DFT results

Formula & Symmetry & Case & Functional & Specific surface energy [J m-2] \\
\hline
FeB2O4 & P-1 & (010) surface, ending in O over B & r²SCAN+U & 0.6 \\
krieselite (Al$_{2}$GeO$_{4}$F$_{2}$) & - & (100) slab, outermost layer half a layer of O$_{2}$F$_{4}$, subsurface 2 Al & r2SCAN & 1.8 \\
Y3Pd20P6 & Fm-3m & (111) surface, ending in 3 Pd over 3 Pd and 3 P & r2SCAN & 1.1 \\
MgNi2Sn2 & Pmmn & (010) surface, ending in MgNi2Sn2 over MgNi2Sn2 & r2SCAN & 1.0 \\
Sc2Pd2In & P4/mbm & (100) surface, ending in half a plane of In over Pd & r2SCAN & 1.5 \\
Co$_{2}$AlSi & Fm-3m, No. 225 & (100) slab, outermost layer half a layer of AlSi, subsurface 2 Co & r2SCAN & 2.8 \\
MgNi$_{2}$O$_{4}$ & I4$_{1}$/a, No. 88 & (101) slab, outermost layer half a layer of Ni, subsurface Mg & r2SCAN & 1.7 \\
omeiite (OsAs$_{2}$) & - & (101) slab, outermost layer As, subsurface Os & r2SCAN & 1.5 \\